Computed values

At the r2SCAN+rVV10//rev-vdW-DF2 level, decomposition of adsorbed CH2C(O)CHC(C)O to adsorbed CH2C(O)CHCO and adsorbed atomic carbon on the Rh(100) surface (remark: not checked against measurements) shows a reaction energy at infinite separation of the adsorbed species of -1.30 eV.
At the rev-vdW-DF2 on r2SCAN+rVV10 geometries level, the reaction Si-O + H2 → Si-H + H-O of one molecule with one Si-O bond in regular-density glassy SiO2 (structure created by bond switching) (for one representative 1.62 Å Si–O bond, attacked Si coordinated by 4 O, leaving O by 2 Si, Si–O–Si angle 127°) (remark: the same calculation in r2SCAN+rVV10 missed its lab check on reaction energies; the glass is a bond-switching model) shows a reaction energy relative to the gas-phase molecule and the pristine glass (negative = exothermic) of 1.63 eV.
According to HSE06-D3(BJ)//r2SCAN+rVV10, the reaction CH3* + H* → CH4(g) (recombinative desorption) at neighbouring atoms of two dimers in one row (Ge-CH3 and Ge-H) on otherwise clean Ge(001)-(2×1) surface (2.56 nm² surface cell) (remark: not checked against measurements) has a reaction energy to the separated products of 0.61 eV, a reaction energy to the adsorbed products, before desorption of 0.61 eV and an energy cost of desorbing the gaseous product from the surface of 0.00 eV.
At the RPBE//rev-vdW-DF2 level, the reaction Al(N(CH3)2)2* → Al(N(CH3)2)* + N(CH3)2* on Al/Cu-terminated η2-CuAl(001) (axes b < c < a) (remark: this method puts whole depositions too far uphill) shows a reaction energy at infinite separation of the adsorbed species of 0.38 eV.